Calculated properties

crystal	space group	case	theory	remark	result
Ge4TaV	Pmc2_1, orthorhombic	+2% uniaxial strain along [001]	DFT-LDA	-	average DOS within approximately ±0.4 eV of the Fermi level 0.579 states/eV per atom
Sn4PtTe10	P-3m1	at 6 GPa	r²SCAN	-	average DOS within approximately ±0.4 eV of the Fermi level 0.435 states/eV per atom
GePd2SiTi2	Pmn2_1, orthorhombic	-	vdW-DF-C09	doubtful: the average over energy may be far from the value at the Fermi level itself, and can even change the other way	average DOS within approximately ±0.4 eV of the Fermi level 0.489 states/eV per atom
AlC2Nb3	P6_3/mmc, hexagonal	-1.5% uniaxial strain along [0001]	GGA-PBEsol	-	average DOS within approximately ±0.4 eV of the Fermi level 0.304 states/eV per atom; strain-induced change in total energy 2.587 meV atom⁻¹; uniaxial stress (tension positive) -4.332 GPa
perovskite potassium cobalt fluoride	-	-	DFT-LDA	not the ground state; doubtful	average DOS within approximately ±0.4 eV of the Fermi level 0.770 states/eV per atom
MoNbS8W2	P-6m2, hexagonal	-	DFT-LDA	-	average DOS within approximately ±0.4 eV of the Fermi level 0.190 states/eV per atom
BiNbTe4	P2_1/m, monoclinic	at 2 GPa	revTPSS	-	average DOS within approximately ±0.4 eV of the Fermi level 0.605 states/eV per atom
N6NbTa2V3	P-6, hexagonal	+1% biaxial strain in the (0001) plane	r²SCAN	doubtful: the average over energy may be far from the value at the Fermi level itself, and can even change the other way	average DOS within approximately ±0.4 eV of the Fermi level 0.217 states/eV per atom